r²SCAN shifted to the HSE06 gap predicts that LiPdGaF$_6$ (P-31c) has a direct absorption edge (α = 1 μm⁻¹) of 4.40 eV, a theoretical absorption onset relative to the band gap of 0.01 eV, a direct absorption edge (α = 10 μm⁻¹) of 4.40 eV, a 589 nm absorption coefficient due to k-conserving transitions of 0.00 per μm and an ideal PCE at 0.5 μm absorber thickness (direct transitions only) of 0.0 %.

r²SCAN+rVV10 predicts that Rb$_3$KIn$_2$I$_6$ (C2/m) has an E$_{form}$ of -1.28 eV per atom.

r²SCAN+rVV10 predicts that AgBi2US6 (R3) has a volume of 25.2 Å^3/atom.

r²SCAN+U+rVV10 shifted to the HSE06 gap predicts that FeAlO2Cl2 (Pmm2) has a direct absorption edge (α = 1 μm⁻¹) of 3.42 eV, a theoretical absorption onset relative to the band gap of 0.49 eV, a direct absorption edge (α = 10 μm⁻¹) of 3.58 eV, a 589 nm absorption coefficient due to k-conserving transitions of 0.00 per μm and an ideal PCE at 0.5 μm absorber thickness (direct transitions only) of 1.5 %.

r2SCAN meta-GGA predicts that Li$_2$TiOS$_2$ (P2$_1$/c) has a valence-band separation E$_{v1}$ − E$_{v2}$ of 0.00 eV.

HSE06 hybrid DFT predicts that SrNdAgSe$_2$S (Cmcm) (remark: 4f levels left out) has a theoretical VBM–CBM gap of 2.09 eV.

r2SCAN meta-GGA gives Mg$_6$PdAg$_5$ (P2/m) an average Bader volume per Mg atom of 6.1 Å^3, an average Bader volume per Pd atom of 30.4 Å^3 and an average Bader volume per Ag atom of 28.9 Å^3.

r²SCAN shifted to the HSE06 gap gives Sr$_2$ScGaS$_5$ (Cmc2$_1$) a refractive index n$_a$ at 589 nm of 2.46, an index of refraction along b at a wavelength of 589 nm of 2.40 and an index of refraction for c-polarized light (589 nm) of 2.41.